When HN(CH3)2 on Al/Ir-terminated IrAl(110) is calculated with rev-vdW-DF2, the smallest bond length between N of the adsorbate and Al of the surface is 2.10 Å and the carbon–nitrogen bond length in the adsorbate is 1.48 Å.
When CH3N on Al-terminated Al3Ta(110) is calculated with rev-vdW-DF2, the smallest bond length between N of the adsorbate and Al of the surface is 1.87 Å, the smallest bond length between N of the adsorbate and Ta of the surface is 2.35 Å, the carbon–hydrogen bond length in the adsorbate is 1.10 Å and the carbon–nitrogen bond length in the adsorbate is 1.47 Å.
When MeNH2 adsorbed on amorphous Al2O3 with 7.2 OH per nm² (coverage 0.90 per nm², intact) is calculated with r²SCAN+rVV10 (remark: one small patch, and a learned potential made the glass; the surface is metastable, as it has a lower form), the shortest N_ads–Al_surf bond distance is 2.03 Å, the largest C-N bond length change, adsorbed minus free molecule is 0.020 Å, the largest C-H bond length change, adsorbed minus free molecule is -0.009 Å and the largest N-H bond length change, adsorbed minus free molecule is 0.005 Å.
When CH3C(CH2)NC(CH3)N adsorbed on Al/Ni-terminated NiAl(110) is calculated with rev-vdW-DF2, the smallest bond length between N of the adsorbate and Al of the surface is 1.87 Å, the smallest bond length between N of the adsorbate and Ni of the surface is 1.99 Å, the d_max(C-C) within the adsorbate is 1.50 Å and the length of the longest C-N bond within the adsorbed species is 1.42 Å.